Calculated properties

[r²SCAN+rVV10] Si(111), with one OH on each top Si atom, etch step (*Si)3Si(OH) + H2O(g) + H2O(g) → (*Si)2Si(OH)2 + *SiH + H2O(g) (H2O breaking the Si-Si back bond, with a second H2O as the proton's relay), 1.15 nm² cell: post-reaction outward dipole of the simulation cell minus that of the pre-reaction surface (any gas-phase product excluded) = -0.16 e Å
[r²SCAN+rVV10] OH/H-terminated Si0.5Ge0.5(100) (OH on Si and H on Ge in each dimer, alternating sides of the row), etch step (*Ge)2(*GeH)Si(OH) + HF(g) → (*Ge)2SiF(OH) + *GeH2 (HF breaking the Si-Ge dimer bond), attack on the 2.46 Å bond of the Si with pre-reaction bonds to O (1.66 Å) and Ge (2.39, 2.39, 2.46 Å), in a cell of 1.22 nm² (remark: one random arrangement of the alloy): change in the slab's outward dipole per simulation cell on going from the unreacted surface to the saddle point = -0.08 e Å, Hirshfeld (stockholder) charge of the reacting germanium atom in the activated complex = -0.02 e, Hirshfeld (stockholder) charge of the reacting silicon atom in the activated complex = 0.26 e, Hirshfeld (stockholder) charge of the reacting fluorine atom in the activated complex = -0.14 e, Hirshfeld (stockholder) charge of the reacting hydrogen atom in the activated complex = 0.08 e, change in the slab's outward dipole per simulation cell from the unreacted surface to the products before desorption = -0.07 e Å